Computed values

When Pd(111) in contact with NiSi2(111) is calculated with r2SCAN+rVV10 (remark: this method failed its lab check), the interfacial cleavage energy is 4.01 J m⁻², the metal–substrate work of adhesion Wa (not exceeding 2σ_metal) is 3.78 J m⁻² and the wetting angle θ is 0 °. We ran r2SCAN+rVV10 on P42/mnm GeO2(100) on P4/nmm PrOBr(001) and found that its work of separation (WoS) is 0.21 J m⁻², its shortest interatomic distance across the interface is 3.16 Å and its interface dipole potential is 0.16 eV.